[one-shot HSE06 on r²SCAN+rVV10 orbitals and geometries] (0001)-cut slab of B4 (wurtzite, P63mc) GaN with 10 cationic layers and vacuum on both sides, 2×2 surface unit cell (35 Å²) with 3 each of OH⁻ and H⁺ adsorbed on the positive and negative sides, respectively (remark: not checked against measurements): specific surface energy (mean of both faces, relative to the crystal and free H2O at 0 K) = 0.29 J/m², E_rel (refs. bulk P63mc WZ and free H2O, 0 K) = 32.3 meV per cation